* Hf₃Cu₂In₃ intermetallic (P6̄2m): r²SCAN principal EFG component Vzz at the Hf site 18.1 ×10²¹ V/m², asymmetry parameter of the electric field gradient at Hf 0.45, Hf NQCC (absolute value) 1475 MHz, highest-frequency Hf NQR line 309 MHz, principal EFG component Vzz at the Cu site -3.24 ×10²¹ V/m², asymmetry parameter of the electric field gradient at Cu 0.00
* Ba3PbCl8 (I4/mmm): r2SCAN+rVV10 me* (∥ ab) 0.74 m_e, electron mass parallel to the c-axis 45 m_e
* Ba₄CaSb₃O₁₂ (Im3̄m): r²SCAN unscreened plasma energy of the conduction electrons 2.09 eV, lowest plasmon energy 1.01 eV, interband threshold energy Eib 4.09 eV, spectral width of the transmission window above the plasmon 3.07 eV, solar absorptance αs (opaque) 83 %, VLT (10 nm film) 97 %
* YAsS (P4/nmm): r²SCAN DOS at EF 0.066 per eV per atom